Simulation summary

When the Sn_Ga substitutional defect near the amorphous SiO2–amorphous InGaZnO4 interface, model 2 (2.5 Å into the amorphous InGaZnO4 from interface 1) is calculated with r2SCAN (remark: one site in one model; shallow levels aren't counted; includes a wider rearrangement of the stack), the most stable charge state over the full EF range of the a-InGaZnO4 bandgap is 1 e.
When the non-polar Pbcn phase of HfO2 (clamped to the polar phase's (001) plane at 0% biaxial strain, in its own lowest orientation) is calculated with r2SCAN (remark: not checked against measurements), the pseudocubic lattice parameter, shortest axis is 5.030 Å, the intermediate pseudocubic lattice constant is 5.247 Å and the long-axis lattice parameter of the pseudocubic cell is 5.639 Å.
We ran ωB97M-V//ωB97X-D3(BJ) on the reaction Mo(N2)⁺(g) → Mo⁺(g) + N2(g) (remark: not checked against measurements) and found that its fragmentation energy at 0 K is 0.62 eV.
We ran HSE06 on the point defect Ge_Ca in fluorite calcium fluoride (remark: a charge may not be stable) and found that its emission bandwidth at 300 K for hole capture by a center of charge -1 is 0.92 eV.